Calculated properties

Si(100)-(2×1) with the dangling bond of every dimer atom saturated by one F, C atom (bonded to 3 H and Si; one of 3 alike) of intact adsorbed SiMe3(NMe2), surface coverage 0.85 nm⁻²
functional: r²SCAN ΔSCF on r²SCAN+rVV10 geometries
remark: not checked against measurements
C 1s core-level shift relative to C bonded to 3 H and one Si in gas-phase SiMe3(NMe2): 0.67 eV
initial-state contribution to the C 1s core-level shift relative to C bonded to 3 H and Si in gas-phase SiMe3(NMe2): 1.93 eV
final-state (relaxation) part of the C 1s binding-energy shift vs C bound to 3 H and one Si in gaseous (dimethylamino)trimethylsilane: -1.26 eV

pristine ruthenium (0001) substrate, C atom (bonded to 3 H and N; C-N 1.45 Å; one of 4 alike) of intact adsorbed Sn(NMe2)4, surface coverage 0.99 nm⁻²
functional: RPBE ΔSCF on r²SCAN+rVV10 geometries
remark: not checked against measurements; partly dissociated, with a bond stretched by over 18%; at best metastable, as a reacted form is lower
work-function-corrected C 1s binding energy shift (adsorbate-free surface Φ added) from C bonded to 3 H and N in tetrakis(dimethylamido)tin(IV) vapour: -1.23 eV